Relaxed structures from a DFT study of tmm adsorbed on Al/Ru-terminated RuAl(110)

They can include metastable forms and reference structures, such as a clean host or a free molecule. Learned potentials proposed many of the starting structures, and made any amorphous part.

A slab (Al32C4H6Ru32), relaxed in rev-vdW-DF2 with the first 32 atoms held:
74
Lattice="10.3674 0 0 -3.4558 9.7744 0 0 0 22.5" pbc="T T F"
Ru 0.864 1.222 6
Al 3.456 1.222 6
Ru 6.048 1.222 6
Al 8.639 1.222 6
Al 0 3.665 6
Ru 2.592 3.665 6
Al 5.184 3.665 6
Ru 7.776 3.665 6
Ru -0.864 6.109 6
Al 1.728 6.109 6
Ru 4.32 6.109 6
Al 6.912 6.109 6
Al -1.728 8.553 6
Ru 0.864 8.553 6
Al 3.456 8.553 6
Ru 6.048 8.553 6
Al 0 0 8.116
Ru 2.592 0 8.116
Al 5.184 0 8.116
Ru 7.776 0 8.116
Ru -0.864 2.444 8.116
Al 1.728 2.444 8.116
Ru 4.32 2.444 8.116
Al 6.912 2.444 8.116
Al -1.728 4.887 8.116
Ru 0.864 4.887 8.116
Al 3.456 4.887 8.116
Ru 6.048 4.887 8.116
Ru -2.592 7.331 8.116
Al 0 7.331 8.116
Ru 2.592 7.331 8.116
Al 5.184 7.331 8.116
Ru 0.861 1.225 10.229
Al 3.439 1.198 10.235
Ru 6.032 1.241 10.203
Al 8.627 1.207 10.207
Al 0.016 3.677 10.207
Ru 2.615 3.658 10.202
Al 5.201 3.69 10.21
Ru 7.791 3.656 10.209
Ru -0.891 6.112 10.2
Al 1.719 6.092 10.207
Ru 4.305 6.121 10.208
Al 6.902 6.095 10.198
Ru 6.058 8.528 10.199
Ru 0.867 8.551 10.23
Al 3.461 8.572 10.206
Al -1.714 8.573 10.307
Al 0.014 7.288 12.24
Al 6.866 9.772 12.238
Al 5.165 0.017 12.31
Ru 7.752 0.006 12.308
Al 1.749 2.432 12.309
Ru 4.348 2.485 12.282
Al 6.904 2.462 12.345
Ru 9.479 2.47 12.282
Al -1.712 4.899 12.333
Ru 0.879 4.868 12.308
Al 3.477 4.887 12.345
Ru 6.081 4.933 12.301
Ru 2.625 7.319 12.282
Al 5.189 7.348 12.332
Ru -2.588 7.339 12.492
Ru 2.604 0.017 12.554
C 1.65 0.766 14.476
C -2.131 8.007 14.508
C 0.161 9.138 14.486
H 0.567 0.894 14.612
H 0.631 8.155 14.63
C -1.274 9.207 14.558
H 4.193 0.178 14.935
H 2.23 1.577 14.929
H -1.653 7.125 14.959
H 7.245 8.176 14.952

A slab (Al32C4H6Ru32), relaxed in rev-vdW-DF2 with the first 32 atoms held:
74
Lattice="10.3674 0 0 -3.4558 9.7744 0 0 0 22.5" pbc="T T F"
Ru 0.864 1.222 6
Al 3.456 1.222 6
Ru 6.048 1.222 6
Al 8.639 1.222 6
Al 0 3.665 6
Ru 2.592 3.665 6
Al 5.184 3.665 6
Ru 7.776 3.665 6
Ru -0.864 6.109 6
Al 1.728 6.109 6
Ru 4.32 6.109 6
Al 6.912 6.109 6
Al -1.728 8.553 6
Ru 0.864 8.553 6
Al 3.456 8.553 6
Ru 6.048 8.553 6
Al 0 0 8.116
Ru 2.592 0 8.116
Al 5.184 0 8.116
Ru 7.776 0 8.116
Ru -0.864 2.444 8.116
Al 1.728 2.444 8.116
Ru 4.32 2.444 8.116
Al 6.912 2.444 8.116
Al -1.728 4.887 8.116
Ru 0.864 4.887 8.116
Al 3.456 4.887 8.116
Ru 6.048 4.887 8.116
Ru -2.592 7.331 8.116
Al 0 7.331 8.116
Ru 2.592 7.331 8.116
Al 5.184 7.331 8.116
Ru 0.866 1.218 10.229
Al 3.469 1.236 10.208
Ru 6.063 1.202 10.202
Al 8.656 1.245 10.235
Al 5.178 3.646 10.206
Ru 2.58 3.69 10.2
Ru 7.772 3.667 10.229
Ru -0.837 6.106 10.2
Al 1.738 6.123 10.198
Ru 4.334 6.097 10.209
Al 6.921 6.126 10.207
Al -1.744 8.541 10.206
Al 3.439 8.528 10.21
Ru 0.848 8.562 10.209
Ru 6.024 8.56 10.202
Al -0.014 3.645 10.306
Al 1.774 2.444 12.238
Al -1.741 4.93 12.239
Al 10.345 0.012 12.309
Ru 4.344 2.437 12.309
Al 6.93 2.426 12.309
Al 3.45 4.87 12.333
Ru 6.014 4.9 12.282
Al -0.014 7.318 12.333
Ru 2.56 7.285 12.302
Al 5.165 7.331 12.345
Ru 7.763 7.351 12.309
Ru -0.841 9.746 12.282
Ru 4.29 9.733 12.281
Al 1.734 9.756 12.345
Ru 0.86 4.877 12.491
Ru 9.49 2.426 12.553
C 0.068 1.674 14.48
C 8.474 3.083 14.478
C 0.399 4.208 14.506
H 1.151 1.545 14.621
C -0.46 3.01 14.557
H 8.005 4.067 14.619
H 9.85 0.866 14.93
H 7.894 2.271 14.929
H 1.391 4.038 14.951
H -0.078 5.092 14.955

A slab (Al32C4H6Ru32), relaxed in rev-vdW-DF2 with the first 32 atoms held:
74
Lattice="10.3674 0 0 -3.4558 9.7744 0 0 0 22.5" pbc="T T F"
Ru 0.864 1.222 6
Al 3.456 1.222 6
Ru 6.048 1.222 6
Al 8.639 1.222 6
Al 0 3.665 6
Ru 2.592 3.665 6
Al 5.184 3.665 6
Ru 7.776 3.665 6
Ru -0.864 6.109 6
Al 1.728 6.109 6
Ru 4.32 6.109 6
Al 6.912 6.109 6
Al -1.728 8.553 6
Ru 0.864 8.553 6
Al 3.456 8.553 6
Ru 6.048 8.553 6
Al 0 0 8.116
Ru 2.592 0 8.116
Al 5.184 0 8.116
Ru 7.776 0 8.116
Ru -0.864 2.444 8.116
Al 1.728 2.444 8.116
Ru 4.32 2.444 8.116
Al 6.912 2.444 8.116
Al -1.728 4.887 8.116
Ru 0.864 4.887 8.116
Al 3.456 4.887 8.116
Ru 6.048 4.887 8.116
Ru -2.592 7.331 8.116
Al 0 7.331 8.116
Ru 2.592 7.331 8.116
Al 5.184 7.331 8.116
Ru 0.863 1.22 10.207
Al 3.46 1.226 10.232
Ru 6.037 1.228 10.205
Al 8.637 1.225 10.211
Al -0.012 3.668 10.213
Ru 2.58 3.659 10.192
Ru 7.756 3.677 10.217
Ru -0.865 6.112 10.2
Al 1.722 6.127 10.233
Ru 4.327 6.11 10.205
Al 6.91 6.097 10.241
Al -1.725 8.552 10.233
Ru 0.865 8.555 10.21
Al 3.441 8.553 10.229
Ru 6.057 8.563 10.18
Al 5.181 3.667 10.257
Al 3.409 4.89 12.189
Al 5.2 7.376 12.228
Ru 2.596 0.017 12.307
Ru 7.784 0.005 12.297
Ru -0.839 2.431 12.302
Al 6.96 2.427 12.282
Al 1.756 2.451 12.322
Ru 0.81 4.895 12.298
Al 8.633 4.87 12.317
Ru 7.781 7.304 12.307
Al -0.004 7.353 12.323
Al -3.447 9.755 12.34
Al 1.736 9.76 12.325
Ru 4.377 2.473 12.408
Ru 2.607 7.286 12.391
Ru 6.04 4.899 12.601
C 5.007 3.704 14.233
C 3.323 5.691 14.175
H 4.096 2.994 14.281
C 4.706 5.123 14.369
H 3.267 6.733 14.549
C 5.857 5.945 14.581
H 2.556 5.093 14.69
H 5.708 7.016 14.757
H 5.805 3.331 14.883
H 6.701 5.527 15.136

A slab (Al32C4H6Ru32), relaxed in rev-vdW-DF2 with the first 32 atoms held:
74
Lattice="10.3674 0 0 -3.4558 9.7744 0 0 0 22.5" pbc="T T F"
Ru 0.864 1.222 6
Al 3.456 1.222 6
Ru 6.048 1.222 6
Al 8.639 1.222 6
Al 0 3.665 6
Ru 2.592 3.665 6
Al 5.184 3.665 6
Ru 7.776 3.665 6
Ru -0.864 6.109 6
Al 1.728 6.109 6
Ru 4.32 6.109 6
Al 6.912 6.109 6
Al -1.728 8.553 6
Ru 0.864 8.553 6
Al 3.456 8.553 6
Ru 6.048 8.553 6
Al 0 0 8.116
Ru 2.592 0 8.116
Al 5.184 0 8.116
Ru 7.776 0 8.116
Ru -0.864 2.444 8.116
Al 1.728 2.444 8.116
Ru 4.32 2.444 8.116
Al 6.912 2.444 8.116
Al -1.728 4.887 8.116
Ru 0.864 4.887 8.116
Al 3.456 4.887 8.116
Ru 6.048 4.887 8.116
Ru -2.592 7.331 8.116
Al 0 7.331 8.116
Ru 2.592 7.331 8.116
Al 5.184 7.331 8.116
Ru 0.857 1.219 10.202
Al 3.468 1.234 10.23
Ru 6.046 1.223 10.216
Al 8.637 1.222 10.209
Al -0.011 3.675 10.219
Ru 2.569 3.656 10.188
Al 5.191 3.661 10.234
Ru 7.775 3.665 10.216
Ru -0.865 6.114 10.226
Ru 4.322 6.135 10.187
Al 6.904 6.092 10.231
Al -1.737 8.558 10.204
Ru 0.857 8.552 10.226
Al 3.443 8.561 10.216
Ru 6.047 8.559 10.203
Al 1.709 6.123 10.264
Al 3.45 4.894 12.109
Al 5.191 0.021 12.339
Ru -0.85 2.434 12.298
Al 1.747 2.393 12.305
Al 6.94 2.422 12.318
Al 8.623 4.872 12.34
Ru -2.555 7.325 12.293
Al 0.044 7.299 12.316
Al 5.238 7.326 12.308
Ru -0.848 9.741 12.293
Al -3.446 9.766 12.343
Ru 4.331 9.759 12.298
Ru 4.341 2.471 12.377
Ru 0.874 4.822 12.427
Ru 6.029 4.855 12.377
Ru 2.655 7.346 12.425
C 4.158 4.367 14.027
C 2.951 5.212 14.337
H 4.045 3.327 14.423
H 5.095 4.821 14.435
C 1.662 4.577 14.489
C 3.114 6.645 14.476
H 1.698 3.535 14.826
H 4.105 6.958 14.824
H 0.921 5.168 15.042
H 2.306 7.141 15.031
